Simulation summary

r²SCAN+rVV10 run on bilayer MoCdTeO6 (remark: this method failed a lab check: normal stiffness) finished: normal stiffness = 117 GPa/nm